Simulation summary

formula & symmetry & case & measured & method & computed band-gap energy [eV] \\
\hline
kesterite Cu2ZnSnO4 & - & - & - & PBE & 0.00 \\
orthorhombic SnSe & Pnma & +2.25% [010] uniaxial strain & unstrained SnSe (Pnma): band gap = 0.9 eV (approximate) & GW (G0W0@PBE) & 0.90 \\
β-Sn3N4 & - & - & Sn3N4 (γ, spinel, Fd-3m): band gap = 1.55 eV & LDA & 0.00 \\
β-WB & Cmcm & +1.5% uniaxial strain along [001] & unstrained WB (β, orthorhombic Bf CrB-type, Cmcm): band gap = 0 eV (metallic, no gap) & PW91 & 0.00 \\
ordered Sc0.5In0.5N & P4/mmm & uniaxial ε_[001] = +1.5%, ε⊥ = 0 & - & GW (G0W0@LDA) & 1.24 \\
ZrTiSi2O8 & P3 & - & - & PBE0 & 6.79 \\
BaSrHfTiO6 & Pmmm & - & - & HSE06 & 3.77 \\
CsVBr3 & P6_3/mmc & - & - & PBE & 0.40 \\